DFT results

Q: What does RPBE//r²SCAN+rVV10 give for the reaction Al(C2H5)3* → Al(C2H5)3(g) at the added Al atom (originally bonded to 5 F) on α-AlF3(01-12) with an added AlF3 monomer (in-plane supercell area: 1.92 nm2) (remark: not checked against measurements; a state may be metastable)?
A: The desorption energy of the etching product is 0.38 eV.

Q: What does rev-vdW-DF2//r²SCAN+rVV10 give for the reaction Co(HCOO)* → Co(HCOO)(g) at the added Co atom (originally bonded to 3 Co) on Co(0001) with a single adatom (in-plane supercell area: 1.31 nm2) (remark: not checked against measurements; a state may be metastable)?
A: The desorption energy of the etching product is 4.12 eV.

Q: What does rev-vdW-DF2//r²SCAN+rVV10 give for the reaction Al(C2H5)3* → Al vacancy + Al(C2H5)3(g) at a top Al atom (originally bonded to 2 O and 2 F) on a-Al2O3 with an areal fluorine density of 7.2×10¹⁴ cm⁻² (in-plane supercell area: 1.11 nm2) (remark: not checked against measurements; a state may be metastable; one patch of a glass that a learned potential made; the surface is metastable, as it has a lower form)?
A: The desorption energy of the etching product is 1.28 eV.

Task: estimate the ωB97M-V//r²SCAN+rVV10 result for the reaction Mg(HCOO)2* → Mg vacancy + Mg(HCOO)2(g) at a top Mg atom (originally bonded to 5 Cl) on MgCl2(10-14) (1.56 nm² cell) (remark: not checked against measurements).
Answer: desorption energy of the etching product 3.34 eV

Q: What does rev-vdW-DF2//r²SCAN+rVV10 give for the reaction LiI* → Li vacancy + LiI(g) at a top Li atom (originally bonded to 5 F) on LiF (100) (in-plane supercell area: 1.18 nm2) (remark: not checked against measurements)?
A: The desorption energy of the etching product is 2.86 eV.

Q: What does rev-vdW-DF2//r²SCAN+rVV10 give for the reaction In(HCOO)* + 2 F* → In vacancy + InF2(HCOO)(g) at a top In atom (originally bonded to 3 O and 3 F) on bixbyite-structure In2O3(111) fluorinated to 3.4 F per nm² (in-plane supercell area: 1.78 nm2) (remark: not checked against measurements; a state may be metastable)?
A: The desorption energy of the etching product is 4.91 eV.

Task: estimate the ωB97M-V//r²SCAN+rVV10 result for the reaction Zn(C2H5)* + F* → Zn vacancy + ZnF(C2H5)(g) at a top Zn atom (originally bonded to 5 F) on ZnF2 (110) (in-plane supercell area: 1.65 nm2) (remark: not checked against measurements; a state may be metastable).
Answer: desorption energy of the etching product 2.42 eV

Task: estimate the HSE06-D3(BJ)//r²SCAN+rVV10 result for the reaction Hf(tfac)4* + 4 H* (on O) → Hf vacancy holding 4 H + Hf(tfac)4(g) (tfac = trifluoroacetylacetonate) at a top Hf atom (originally bonded to 6 O) on unmodified (-111) face of monoclinic-phase HfO2 (in-plane supercell area: 1.31 nm2) (remark: not checked against measurements; a state may be metastable; crowded by its periodic images).
Answer: desorption energy of the etching product 4.70 eV

Task: estimate the r²SCAN+rVV10 result for the reaction ScCl3* → Sc vacancy + ScCl3(g) at a top Sc atom (originally bonded to 6 F) on ScF3(100) surface at a six-coordinate site (in-plane supercell area: 1.62 nm2) (remark: not checked against measurements; a state may be metastable; includes a rearrangement of the surface; the vacancy's form may be peculiar to r2SCAN+rVV10).
Answer: desorption energy of the etching product 4.28 eV

Task: estimate the ωB97M-V//r²SCAN+rVV10 result for the reaction Zr(OCH3)2* + 2 F* → Zr vacancy + ZrF2(OCH3)2(g) at a top Zr atom (originally bonded to 6 F) on β-ZrF4(-111) (1.80 nm² cell) (remark: not checked against measurements).
Answer: desorption energy of the etching product 3.16 eV

Q: What does r²SCAN+rVV10 give for the reaction Cu(OCH3)* + Cl* → Cu vacancy + CuCl(OCH3)(g) at a top Cu atom (originally bonded to 4 Cl) on CuCl2(001) (1.67 nm² cell) (remark: not checked against measurements; a lower magnetic state may exist)?
A: The desorption energy of the etching product is 3.83 eV.

Q: What does rev-vdW-DF2//r²SCAN+rVV10 give for the reaction Hf(THF)* + 4 Cl* → Hf vacancy + HfCl4(THF)(g) at a top Hf atom (originally bonded to 4 O and 3 Cl) on m-HfO2(-111) chlorinated to 9.2 Cl per nm² (in-plane supercell area: 1.31 nm2) (remark: not checked against measurements; includes the strain of a crowded layer; may include a rearrangement of the surface)?
A: The desorption energy of the etching product is 1.60 eV.

Task: estimate the ωB97M-V//r²SCAN+rVV10 result for the reaction Hf(HCOO)* + 3 F* → HfF3(HCOO)(g) at the added Hf atom (originally bonded to 6 F) on HfF4(100) carrying one additional HfF4 formula unit (in-plane supercell area: 1.52 nm2) (remark: not checked against measurements).
Answer: desorption energy of the etching product 2.91 eV

Q: What does rev-vdW-DF2//r²SCAN+rVV10 give for the reaction Ni(PEt3)* + 2 Cl* → NiCl2(PEt3)(g) at the added Ni atom (originally bonded to 4 Cl) on NiCl2(10-14) carrying one additional NiCl2 formula unit (in-plane supercell area: 1.44 nm2) (remark: not checked against measurements; a structure isn't fully relaxed; another spin state is close in energy)?
A: The desorption energy of the etching product is 1.42 eV.

Task: estimate the ωB97M-V//r²SCAN+rVV10 result for the reaction Hf* + 4 F* → Hf vacancy + HfF4(g) at a top Hf atom (originally bonded to 6 F) on HfF4 (100) (in-plane supercell area: 1.52 nm2) (remark: not checked against measurements).
Answer: desorption energy of the etching product 3.69 eV

Task: estimate the r²SCAN+rVV10 result for the reaction Ni(hfac)* + F* → Ni vacancy + NiF(hfac)(g) at a top Ni atom (originally bonded to 5 F) on NiF2 (110) (in-plane supercell area: 1.20 nm2) (remark: not checked against measurements).
Answer: desorption energy of the etching product 5.83 eV